We ran r²SCAN on Ba₆IrPt₂ (R3̄) and found that its density of states at the Fermi level with spin-orbit coupling is 0.74 per eV per atom. We ran r²SCAN on Ca₂Au₇Al₁₂ (P3̄) and found that its density of states at the Fermi level with spin-orbit coupling is 0.32 per eV per atom. We ran r2SCAN+rVV10 on Bi3InTe4 (Pm) and found that its density of states at the Fermi level with spin-orbit coupling is 0.17 per eV per atom. We ran r²SCAN on Cr₂Rh₃Pt₃ (Pmmm) and found that its density of states at the Fermi level with spin-orbit coupling is 1.05 per eV per atom and its cohesive energy Ec including the spin-orbit interaction is 5.03 eV/atom. When ScMgCoPt (F-43m) is calculated with r²SCAN, the density of states at the Fermi level with spin-orbit coupling is 0.38 per eV per atom and the cohesive energy Ec including the spin-orbit interaction is 4.51 eV/atom. When Sr2Pd2Sb3 (Cmcm) is calculated with r2SCAN+rVV10, the density of states at the Fermi level with spin-orbit coupling is 0.32 per eV per atom. When Pu2TcIn (P4/mmm) is calculated with r²SCAN, the density of states at the Fermi level with spin-orbit coupling is 1.15 per eV per atom. We ran r²SCAN on Ce3PbSn6 (Cmmm) and found that its density of states at the Fermi level with spin-orbit coupling is 0.66 per eV per atom.